Computed values

Task: estimate the PBEsol result for As substituting for N (site 5 of 6) in Sc2GaAl3N6 in P3m1 (1 in 24).
Answer: lattice constant a 3.044 Å, unit-cell edge length c 14.72 Å, doped-site bond distance d_avg, averaged over the 6 nearest neighbours 2.289 Å and volumetric strain based on volume per atom 4.202 %

Task: estimate the r2SCAN result for substitutional bismuth on the germanium site (Bi_Ge) in cadmium metagermanate perovskite (1 in 8).
Answer: lattice constant a 5.373 Å, lattice constant b 7.582 Å, unit-cell edge length c 5.296 Å, doped-site bond distance d_avg, averaged over the 6 nearest neighbours 2.161 Å and volumetric strain based on volume per atom 5.045 %